Simulation summary

We ran MS1 on Cd8SeS3Te4 [Pm] and found that its electron effective mass is 0.09 mₑ.

When neutral Pd on the Sc site in Pd9Cr2Sc [P4/mmm] (48-atom simulation cell, with respect to the elemental phases) is calculated with r2SCAN meta-GGA (remark: not the ground state), the defect formation enthalpy ΔH_f is 3.35 eV.